First-principles data

* orthorhombic ordered Sn0.5Ge0.5O2 (space group Cmmm), +3% uniaxial strain parallel to [001]: DFT-LDA strain-induced change in total energy 9.323 meV atom⁻¹, uniaxial stress (+ tensile, − compressive) 9.433 GPa
* Ruddlesden-Popper Sr2TiO4, -1% equibiaxial strain in (110): DFT (PBE) strain-induced change in total energy 2.465 meV atom⁻¹, half-trace of the in-plane stress tensor (compression negative) -2.676 GPa
* zinc-blende BeO, biaxially strained by +1.6% in the (111) plane, cell otherwise fixed: PET-OMat-S (machine-learned potential) strain-induced change in total energy 6.078 meV atom⁻¹, half-trace of the in-plane stress tensor (compression negative) 8.212 GPa
* trigonal CdZnSeTe (space group P3m1), +1.5% equibiaxial strain in (10-10): HSE06 hybrid DFT (remark: doubtful: it includes the strain energy of another functional's geometry) strain-induced change in total energy 5.950 meV atom⁻¹
* L12 AgPt3 (space group Pm-3m), -1.5% uniaxial strain along [001]: PET-OMat-S (machine-learned potential) strain-induced change in total energy 1.005 meV atom⁻¹, uniaxial stress (+ tensile, − compressive) -1.309 GPa
* monoclinic HfTiSiGe (space group Pm), -2% equibiaxial strain in (001): MACE-MPA-0 (machine-learned potential) strain-induced change in total energy 10.80 meV atom⁻¹, half-trace of the in-plane stress tensor (compression negative) -5.231 GPa
* orthorhombic CoNi2Cu3 (space group Pmmm), -3% uniaxial strain parallel to [010]: MACE-MPA-0 (machine-learned potential) strain-induced change in total energy 3.451 meV atom⁻¹, uniaxial stress (+ tensile, − compressive) -3.050 GPa
* trigonal MgCd2SeTe2 (space group P3m1), uniaxial [1-100] strain of -2.4%, laterally clamped: BLYP strain-induced change in total energy 3.711 meV atom⁻¹, uniaxial stress (+ tensile, − compressive) -1.377 GPa